Q: What does SevenNet-l3i5 (machine-learned potential) give for As<sub>3</sub>In<sub>5</sub>OS<sub>2</sub> (#25)?
A: The mean atomic volume is 29.5 Å³ per atom.